Calculated properties

hybrid DFT (HSE06) run on (100)-oriented Be4CdTe5 surface (space group I-4m2), 8.1 Å film finished: E_vac − E_VBM = 5.3 eV
hybrid DFT (HSE06) run on Al6N3P2As (space group Pm), Te_As, 1 in 4 (remark: doubtful: it includes the strain energy of another functional's geometry) finished: ΔE_sub = 1.5 eV